DFT results

| Crystal | Symmetry | Case | Functional | Remark | Highest zone-center phonon [cm-1] |
|---|---|---|---|---|---|
| cubic Mn2CoSn | F-43m | - | PET-OMat-S (machine-learned potential) | without LO-TO splitting | 236 |
| monoclinic CuAlSe2 | Pm | 0.5 GPa | rVV10 | without LO-TO splitting | 354 |
| rhombohedral Sc2GaAl3 | R-3m | - | PBEsol | without LO-TO splitting | 459 |
| tetragonal Ti2W | I4/mmm | - | vdW-DF2 | without LO-TO splitting | 258 |
| K2NiF4-type Ca2SiO4 | - | - | MACE-MPA-0 (machine-learned potential) | without LO-TO splitting | 688 |
| CsScS2 | P63/mmc | - | PET-OMAD-S+D3(BJ) (machine-learned potential) | without LO-TO splitting | 374 |
| C49 TiSi2 | Cmcm | -2% biaxial strain in the (100) plane | SevenNet-0 (machine-learned potential) | without LO-TO splitting | 355 |
| tetragonal ScNbMoGa | P4mm | - | LDA | without LO-TO splitting | 274 |
| orthorhombic BaCu2P4 | Fddd | - | HSE06 | without LO-TO splitting | 467 |
| monoclinic KNa2POS3 | Cm | 1.5 GPa | r2SCAN | without LO-TO splitting | 1026 |
| Rb3LaF6 | C2/m | - | PBEsol | without LO-TO splitting | 428 |
| Cs2AgRhH6 | P-3m1 | - | HSE06 | without LO-TO splitting | 1848 |
| trigonal InAl2N3 | P-3m1 | 1.5 GPa | r2SCAN | without LO-TO splitting | 734 |
| tetragonal GaIn4N5 | I-4m2 | - | PET-MAD-S 1.6 (machine-learned potential) | without LO-TO splitting | 622 |
| VS | Pnma | +1% biaxial strain in the (001) plane, other dimensions held | r2SCAN | without LO-TO splitting | 394 |
| tetragonal ZnGa2ZrN4 | I-4 | - | PBEsol | without LO-TO splitting | 692 |
| orthorhombic IrAg5 | Cmmm | - | PBEsol | without LO-TO splitting | 191 |
| monoclinic Cu2HgPbSSe3 | Cm | - | r2SCAN | without LO-TO splitting | 271 |
| orthorhombic Hf2ZrAl3 | Cmmm | - | PET-OMat-S (machine-learned potential) | without LO-TO splitting | 297 |
| tetragonal ScRuCo2C | P4/mmm | under biaxial strain of -1% in the (001) plane | r2SCAN | without LO-TO splitting | 582 |
| CoIrF6 | R-3 | at 3 GPa | SevenNet-0 (machine-learned potential) | without LO-TO splitting | 535 |
| monoclinic CdGeAsSb | Cc | under biaxial strain of +1% in the (100) plane | r2SCAN | without LO-TO splitting | 244 |
| rhombohedral PtSe2 | R-3m | - | r2SCAN+rVV10 | without LO-TO splitting | 230 |
| tetragonal CdSb2 | I4_122 | under biaxial strain of +1.5% in the (110) plane | PBEsol | without LO-TO splitting | 168 |